Computed values

Calculations on BaIrNiAu (space group R3m) with rMS-RPBEl yield a formation energy of -0.11 eV per atom. With HSE, we obtain for Ti₂AuH₂ (space group I4/mmm) a formation energy of -0.44 eV per atom. With PET-OMat-S (machine-learned potential), we obtain for Be₃CdZn₂S₆ (space group P3m1) a formation energy of -0.82 eV per atom. With r²SCAN, we obtain for MoZnInF₆ (space group P312) a formation energy of -2.38 eV per atom. Calculations on ZnInGaTe₄ (space group I4̄) with r²SCAN yield a formation energy of -0.48 eV per atom. Calculations on YBiS2Se (space group P2/m) with HSE06+D3(BJ) yield a formation energy of -1.38 eV per atom. With r2SCAN+SOC, we obtain for ZrCu₃S₄ (space group P4̄3m) a formation energy of -0.71 eV per atom. With MS0, we obtain for TaNbZn₂ (space group P4/mmm) a formation energy of -0.07 eV per atom.